Simulation summary

Compound & Symmetry & System & Theory & Result \\
\hline
intermetallic TiW & Cmmm, orthorhombic & -1.5% strain applied along the [010] axis & DFT-PBEsol & longest Ti bond length in the first coordination shell 2.728 Å; average transverse strain 0.552 % \\
TiPtSi2 & Pm & +1% uniaxial strain along [100] & DFT-PBEsol & longest Ti bond length in the first coordination shell 3.055 Å; average transverse strain -0.430 % \\
Hf2ZrTiSi4 (hafnium zirconium titanium silicide) & Pm, monoclinic & (001) plane strained biaxially by +3% & DFT-r2SCAN & longest Ti bond length in the first coordination shell 2.846 Å; lattice strain Δd/d0 of the (001) planes -2.310 % \\
intermetallic TiTaNb2Co4 & Amm2, orthorhombic & +1.6% strain applied along the [001] axis & DFT-PBEsol & longest Ti bond length in the first coordination shell 2.866 Å; average transverse strain -0.598 % \\
Ti3CN2 & P21/m & -3% biaxial strain in the (001) plane & DFT-PBE & longest Ti bond length in the first coordination shell 2.126 Å; lattice strain Δd/d0 of the (001) planes 1.781 % \\
BaSrTi2O6 (barium strontium titanium oxide) & Amm2, orthorhombic & (010) plane strained biaxially by -1% & DFT-PBEsol & longest Ti bond length in the first coordination shell 2.059 Å; lattice strain Δd/d0 of the (010) planes 0.513 % \\
TiTa2NbC4 (titanium tantalum niobium carbide) & Cmmm, orthorhombic & - & DFT (LDA) & longest Ti bond length in the first coordination shell 2.173 Å \\
HfTi3O8 & Cm & +1% biaxial strain in the (100) plane & DFT-PBEsol & longest Ti bond length in the first coordination shell 2.258 Å; lattice strain Δd/d0 of the (100) planes -1.241 % \\
TiNbO4 & Pca21 & -1.2% biaxial strain in the (100) plane & DFT-PBE & longest Ti bond length in the first coordination shell 2.173 Å; lattice strain Δd/d0 of the (100) planes 1.368 % \\
WTiMo2Te8 (tungsten titanium molybdenum telluride) & Pmm2, orthorhombic & +1.5% strain applied along the [100] axis & rev-vdW-DF2 & longest Ti bond length in the first coordination shell 2.792 Å; average transverse strain -0.442 % \\
HfZr2TiO8 & C222 & +3% biaxial strain in the (001) plane & DFT-r2SCAN & longest Ti bond length in the first coordination shell 2.059 Å; lattice strain Δd/d0 of the (001) planes -3.620 % \\
TiTaO4 (titanium tantalum oxide) & Cmmm, orthorhombic & -2% strain applied along the [010] axis & DFT-PBE & longest Ti bond length in the first coordination shell 2.023 Å; average transverse strain 0.399 % \\